First-principles data

aluminum (Fm-3m), substitutional-interstitial Ti-B pair (Ti on the Al site), cell with 108 lattice sites, defect–defect distance 4.46 Å, 1 bridging host atom, B 6-fold coordinated to Al; DFT-r2SCAN (remark: not checked against measurements; the interaction reaches far, so further shells and periodic images may matter; may not be converged with the k-mesh); binding energy Eb (positive values indicate an attractive interaction) 0.112 eV
single Ag atom on freestanding 1H-MoS2 monolayer with an S divacancy formed by removing the top and bottom S atoms of one column; RPBE on r2SCAN+rVV10 geometries (remark: the same calculation in r2SCAN+rVV10 missed its lab check); adsorption energy at the most stable site, relative to the isolated atom (positive = bound) 1.37 eV; transition-state energy relative to the isolated atom, for passage through the sheet 3.27 eV; energy relative to an adatom on the pristine sheet at its deepest site -1.21 eV; energy at the through-sheet saddle point with respect to an adatom on the defect-free sheet 3.42 eV
one Sc atom on defect-free freestanding single-layer 1H-WSe2; RPBE on r2SCAN+rVV10 geometries (remark: the same calculation in r2SCAN+rVV10 missed its lab check); adsorption energy at the most stable site, relative to the isolated atom (positive = bound) 0.91 eV; transition-state energy relative to the isolated atom, for passage through the sheet 0.86 eV
isolated Au atom on substrate-free 1T-TiS2 single layer with a cross-layer S vacancy pair on nearest-neighbour top and bottom sites; HSE06+rVV10 on r2SCAN+rVV10 geometries (remark: the same calculation in r2SCAN+rVV10 missed its lab check; the empty opening is metastable); adsorption energy at the most stable site, relative to the isolated atom (positive = bound) 3.43 eV; transition-state energy relative to the isolated atom, for passage through the sheet -1.91 eV; energy relative to an adatom on the pristine sheet at its deepest site -1.95 eV; energy at the through-sheet saddle point with respect to an adatom on the defect-free sheet -0.43 eV
one Au atom on free-standing pristine monolayer 1H-WSe2, at 6% biaxial tension; rev-vdW-DF2 on r2SCAN+rVV10 geometries (remark: the same calculation in r2SCAN+rVV10 missed its lab check); adsorption energy at the most stable site, relative to the isolated atom (positive = bound) 0.90 eV; transition-state energy relative to the isolated atom, for passage through the sheet 0.55 eV
one Ru atom on free-standing graphene with a 21.8° tilt boundary of pentagons and heptagons; r2SCAN+rVV10 (remark: this method missed its lab check); adsorption energy at the most stable site, relative to the isolated atom (positive = bound) 1.72 eV; transition-state energy relative to the isolated atom, for passage through the sheet 3.09 eV; ΔE at the most stable site vs. bulk Ru 4.95 eV; energy relative to bulk Ru at the transition state for passing through 9.76 eV; energy relative to an adatom on the pristine sheet at its deepest site -0.28 eV; energy at the through-sheet saddle point with respect to an adatom on the defect-free sheet 4.52 eV
one Rh atom on free-standing graphene with a six-atom hole (one ring) whose 6 rim atoms each carry one H; HSE06+rVV10 on r2SCAN+rVV10 geometries (remark: the same calculation in r2SCAN+rVV10 missed its lab check); adsorption energy at the most stable site, relative to the isolated atom (positive = bound) 1.85 eV; transition-state energy relative to the isolated atom, for passage through the sheet -0.77 eV; energy relative to an adatom on the pristine sheet at its deepest site -0.58 eV; energy at the through-sheet saddle point with respect to an adatom on the defect-free sheet 0.51 eV
Cu adatom on free-standing 1L 1H-WSe2 with one V_W point defect; HSE06+rVV10 on r2SCAN+rVV10 geometries (remark: the same calculation in r2SCAN+rVV10 missed its lab check); adsorption energy at the most stable site, relative to the isolated atom (positive = bound) 4.76 eV; transition-state energy relative to the isolated atom, for passage through the sheet -4.66 eV; energy relative to an adatom on the pristine sheet at its deepest site -3.84 eV; energy at the through-sheet saddle point with respect to an adatom on the defect-free sheet -3.74 eV
one Ti atom on free-standing pristine monolayer h-BN, at 2% biaxial tension; r2SCAN+rVV10 (remark: this method missed its lab check); adsorption energy at the most stable site, relative to the isolated atom (positive = bound) 0.94 eV; transition-state energy relative to the isolated atom, for passage through the sheet 3.97 eV; ΔE at the most stable site vs. bulk Ti 3.94 eV; energy relative to bulk Ti at the transition state for passing through 8.84 eV
one Ir adatom on free-standing monolayer 1H-MoS2 carrying a columnar O double substitution of S; r2SCAN+rVV10 (remark: this method missed its lab check; a site away from the opening is lower); adsorption energy at the most stable site, relative to the isolated atom (positive = bound) 2.61 eV; ΔE at the most stable site vs. bulk Ir 4.97 eV; energy relative to an adatom on the pristine sheet at its deepest site 0.59 eV
lone cesium atom on a free-standing one-layer 1H-MoS2 membrane with a top-side S vacancy dimer; HSE06+rVV10 on r2SCAN+rVV10 geometries (remark: the same calculation in r2SCAN+rVV10 missed its lab check); adsorption energy at the most stable site, relative to the isolated atom (positive = bound) 3.37 eV; transition-state energy relative to the isolated atom, for passage through the sheet 7.53 eV; energy relative to an adatom on the pristine sheet at its deepest site -1.20 eV; energy at the through-sheet saddle point with respect to an adatom on the defect-free sheet 9.71 eV
Zr adatom on suspended graphene containing a divacancy (DV); rev-vdW-DF2 on r2SCAN+rVV10 geometries (remark: the same calculation in r2SCAN+rVV10 missed its lab check); adsorption energy at the most stable site, relative to the isolated atom (positive = bound) 7.94 eV; transition-state energy relative to the isolated atom, for passage through the sheet -5.59 eV; energy relative to an adatom on the pristine sheet at its deepest site -5.78 eV; energy at the through-sheet saddle point with respect to an adatom on the defect-free sheet -3.44 eV
isolated Mo atom on a suspended pristine 1T-SnS2 monolayer; HSE06+rVV10 on r2SCAN+rVV10 geometries (remark: the same calculation in r2SCAN+rVV10 missed its lab check; may not be converged); adsorption energy at the most stable site, relative to the isolated atom (positive = bound) 5.90 eV; transition-state energy relative to the isolated atom, for passage through the sheet -2.28 eV
single bromine atom on a suspended graphene membrane with one carbon atom missing; HSE06-D3(BJ) on r2SCAN+rVV10 geometries (remark: barely checked against measurements); adsorption energy at the most favorable site (isolated-atom reference, positive if exothermic) 2.39 eV; energy relative to ½ Br2 (at its deepest site) -1.24 eV
Rh (single atom) / free-standing 1L h-BN with one V_B; r2SCAN+rVV10 (remark: this method missed its lab check); adsorption energy at the most stable site, relative to the isolated atom (positive = bound) 8.48 eV; transition-state energy relative to the isolated atom, for passage through the sheet -5.92 eV; ΔE at the most stable site vs. bulk Rh -2.69 eV; energy relative to bulk Rh at the transition state for passing through -0.13 eV; energy relative to an adatom on the pristine sheet at its deepest site -7.48 eV; energy at the through-sheet saddle point with respect to an adatom on the defect-free sheet -4.91 eV
Pt (single atom) / free-standing pristine 1L InSe; rev-vdW-DF2 on r2SCAN+rVV10 geometries (remark: the same calculation in r2SCAN+rVV10 missed its lab check); adsorption energy at the most stable site, relative to the isolated atom (positive = bound) 5.42 eV; transition-state energy relative to the isolated atom, for passage through the sheet -3.55 eV
one Pt atom on free-standing monolayer 1H-MoS2 with a 21.8° tilt boundary of pentagons and heptagons, with Mo-Mo bonds; r2SCAN+rVV10 (remark: this method missed its lab check); adsorption energy at the most stable site, relative to the isolated atom (positive = bound) 5.40 eV; transition-state energy relative to the isolated atom, for passage through the sheet -3.80 eV; ΔE at the most stable site vs. bulk Pt 0.71 eV; energy relative to bulk Pt at the transition state for passing through 2.31 eV; energy relative to an adatom on the pristine sheet at its deepest site -2.28 eV; energy at the through-sheet saddle point with respect to an adatom on the defect-free sheet -0.68 eV
isolated Rh atom on a suspended pristine 1T-PtSe2 monolayer; RPBE on r2SCAN+rVV10 geometries (remark: the same calculation in r2SCAN+rVV10 missed its lab check; may not be converged); adsorption energy at the most stable site, relative to the isolated atom (positive = bound) 2.81 eV; transition-state energy relative to the isolated atom, for passage through the sheet -1.19 eV
one Al atom on free-standing monolayer 1H-WSe2 with two neighbouring empty Se columns; rev-vdW-DF2 on r2SCAN+rVV10 geometries (remark: the same calculation in r2SCAN+rVV10 missed its lab check); adsorption energy at the most stable site, relative to the isolated atom (positive = bound) 2.82 eV; transition-state energy relative to the isolated atom, for passage through the sheet -2.15 eV; energy relative to an adatom on the pristine sheet at its deepest site -1.93 eV; energy at the through-sheet saddle point with respect to an adatom on the defect-free sheet -1.26 eV
one Ca atom on free-standing pristine graphene; HSE06+rVV10 on r2SCAN+rVV10 geometries (remark: the same calculation in r2SCAN+rVV10 missed its lab check; may not be converged); adsorption energy at the most stable site, relative to the isolated atom (positive = bound) 0.90 eV; transition-state energy relative to the isolated atom, for passage through the sheet 11.12 eV
one Ta atom on free-standing monolayer 1H-MoSe2 with one Se vacancy in the upper face; HSE06+rVV10 on r2SCAN+rVV10 geometries (remark: the same calculation in r2SCAN+rVV10 missed its lab check); adsorption energy at the most stable site, relative to the isolated atom (positive = bound) 6.57 eV; energy relative to an adatom on the pristine sheet at its deepest site -4.17 eV
Cu (Fm-3m), Si-C pair (Si on Cu's site and interstitial C), 108-site supercell; RPBE on rescaled r2SCAN geometries (remark: not checked against measurements); E_bind for the most energetically favourable geometry found (positive if bound) 0.181 eV
one Mo atom on free-standing monolayer 1H-MoS2 with O in place of both S atoms of one column; rev-vdW-DF2 on r2SCAN+rVV10 geometries (remark: the same calculation in r2SCAN+rVV10 missed its lab check); adsorption energy at the most stable site, relative to the isolated atom (positive = bound) 3.63 eV; transition-state energy relative to the isolated atom, for passage through the sheet -0.13 eV; energy relative to an adatom on the pristine sheet at its deepest site -1.92 eV; energy at the through-sheet saddle point with respect to an adatom on the defect-free sheet 1.58 eV
one scandium atom on free-standing graphene with a double vacancy whose 4 edge atoms are replaced by oxygen; RPBE on r2SCAN+rVV10 geometries (remark: the same calculation in r2SCAN+rVV10 missed its lab check); adsorption energy at the most stable site, relative to the isolated atom (positive = bound) 3.77 eV; transition-state energy relative to the isolated atom, for passage through the sheet -2.70 eV; energy relative to an adatom on the pristine sheet at its deepest site -2.91 eV; energy at the through-sheet saddle point with respect to an adatom on the defect-free sheet -1.84 eV
Ir (Fm-3m), C-C pair (interstitial C), 108-site supercell, 4.71 Å apart, sharing no host neighbours, each C beside 6 Ir; RPBE on rescaled r2SCAN geometries (remark: not checked against measurements; may not be converged with the k-mesh); binding energy Eb (positive values indicate an attractive interaction) -0.034 eV
isolated Cu atom on substrate-free 1T-TiS2 single layer with a cross-layer S vacancy pair on nearest-neighbour top and bottom sites; rev-vdW-DF2 on r2SCAN+rVV10 geometries (remark: the same calculation in r2SCAN+rVV10 missed its lab check; includes a lasting relaxation of the sheet; the empty opening is metastable); adsorption energy at the most stable site, relative to the isolated atom (positive = bound) 3.14 eV; transition-state energy relative to the isolated atom, for passage through the sheet -2.24 eV; energy relative to an adatom on the pristine sheet at its deepest site -0.03 eV; energy at the through-sheet saddle point with respect to an adatom on the defect-free sheet 0.87 eV
isolated Ru atom on free-standing monolayer 1H-MoS2 with one ring bounded by three vacant S columns; r2SCAN+rVV10 (remark: this method missed its lab check); adsorption energy at the most stable site, relative to the isolated atom (positive = bound) 6.00 eV; transition-state energy relative to the isolated atom, for passage through the sheet -4.86 eV; ΔE at the most stable site vs. bulk Ru 0.67 eV; energy relative to bulk Ru at the transition state for passing through 1.81 eV; energy relative to an adatom on the pristine sheet at its deepest site -3.15 eV; energy at the through-sheet saddle point with respect to an adatom on the defect-free sheet -2.01 eV
Zr adatom on freestanding h-BN (monolayer) with a four-atom pore, made by removing one N and its three neighbours, with all 6 rim atoms replaced by O; r2SCAN+rVV10 (remark: this method missed its lab check); adsorption energy at the most stable site, relative to the isolated atom (positive = bound) 1.52 eV; ΔE at the most stable site vs. bulk Zr 4.44 eV; energy relative to an adatom on the pristine sheet at its deepest site -0.50 eV
isolated Al atom on a suspended pristine 1T-PtS2 monolayer; HSE06+rVV10 on r2SCAN+rVV10 geometries (remark: the same calculation in r2SCAN+rVV10 missed its lab check); adsorption energy at the most stable site, relative to the isolated atom (positive = bound) 4.46 eV; transition-state energy relative to the isolated atom, for passage through the sheet -1.59 eV
one Ga atom on a free-standing 1H-MoS2 sheet with an O impurity on one S site of the upper surface; rev-vdW-DF2 on r2SCAN+rVV10 geometries (remark: the same calculation in r2SCAN+rVV10 missed its lab check); adsorption energy at the most stable site, relative to the isolated atom (positive = bound) 1.73 eV; transition-state energy relative to the isolated atom, for passage through the sheet 3.76 eV; energy relative to an adatom on the pristine sheet at its deepest site -0.41 eV; energy at the through-sheet saddle point with respect to an adatom on the defect-free sheet 5.07 eV
one Ca atom on free-standing monolayer h-BN with a V_B + 3 O complex (single B vacancy, 3 rim atoms replaced by O); rev-vdW-DF2 on r2SCAN+rVV10 geometries (remark: the same calculation in r2SCAN+rVV10 missed its lab check); adsorption energy at the most stable site, relative to the isolated atom (positive = bound) 0.68 eV; transition-state energy relative to the isolated atom, for passage through the sheet 2.02 eV; energy relative to an adatom on the pristine sheet at its deepest site -0.48 eV; energy at the through-sheet saddle point with respect to an adatom on the defect-free sheet 2.23 eV
isolated Ti atom on substrate-free 1T-ZrS2 single layer with a cross-layer S vacancy pair on nearest-neighbour top and bottom sites; RPBE on r2SCAN+rVV10 geometries (remark: the same calculation in r2SCAN+rVV10 missed its lab check; includes a lasting relaxation of the sheet; the empty opening is metastable); adsorption energy at the most stable site, relative to the isolated atom (positive = bound) 4.71 eV; transition-state energy relative to the isolated atom, for passage through the sheet -2.98 eV; energy relative to an adatom on the pristine sheet at its deepest site -0.12 eV; energy at the through-sheet saddle point with respect to an adatom on the defect-free sheet 1.61 eV